Crystal & System & Theory & Remark & Result \\
\hline
amorphous GaZnO_x (Ga/Zn = 5/1) & O atom (bonded to 3 Ga; 2.73 Å from the defect) at an O vacancy holding one H (charge +1; as H on metal; the missing O was bonded to 2 Ga and 1 Zn; nearest metals Ga at 1.7 Å, Zn at 2.0 Å, Ga at 2.5 Å, Ga at 2.8 Å and Ga at 3.2 Å) & HSE06 on r2SCAN geometries & such values missed their lab check; a learned potential made the glass & quadrupole coupling C_Q of ¹⁷O 5.97 MHz \\
amorphous InGaO_x (In/Ga = 1/5) & O atom (bonded to 1 In and 2 Ga; 3.30 Å from the defect) at an O vacancy with two H 3.9 and 4.1 Å away (charge 0; as two H on metals; the missing O was bonded to 3 Ga; the metals nearest to the vacant site are Ga at 2.1 Å, Ga at 2.1 Å, Ga at 2.8 Å, Ga at 2.9 Å and Ga at 2.9 Å) & DFT (r2SCAN) & such values missed their lab check; a learned potential made the glass; includes a lasting rearrangement of the glass & quadrupole coupling C_Q of ¹⁷O 5.09 MHz; field-gradient asymmetry η 0.52 \\
amorphous InGaO_x (In/Ga = 3/1) & O atom (bonded to 4 In; 3.76 Å from the defect) at interstitial H (charge +1; as a hydroxyl; nearest metals Ga at 2.5 Å, In at 2.6 Å, In at 2.9 Å, In at 3.0 Å and In at 3.1 Å) & HSE06 on r2SCAN geometries & such values missed their lab check; a learned potential made the glass; the sign means little, as η is near 1 & quadrupole coupling C_Q of ¹⁷O 2.17 MHz \\
amorphous In-Zn oxide (In:Zn = 1:3) & O atom (neighbours Zn at 2.01 Å (which has 4 O), Zn at 2.02 Å (4 O), In at 2.17 Å (5 O), In at 2.36 Å (5 O); 2.58 Å from the defect) at an O vacancy (charge +2; the missing O was bonded to 2 In and 2 Zn; nearest metals In at 2.4 Å, In at 2.5 Å, Zn at 2.5 Å, Zn at 2.9 Å and Zn at 2.9 Å) & HSE06 on r2SCAN geometries & such values missed their lab check; a learned potential made the glass; the sign means little, as η is near 1 & quadrupole coupling C_Q of ¹⁷O -2.24 MHz; field-gradient asymmetry η 0.83 \\